Computed values

SiMe3(NHSiMe3) adsorbed on α-cristobalite SiO2(101) with 2.4 OSiMe3 and 2.4 OH per nm², coverage 0.61 per nm², intact
functional: RPBE-D3//r2SCAN+rVV10
remark: not checked against measurements; one of several forms of this termination
adsorption energy (negative if bound): -0.58 eV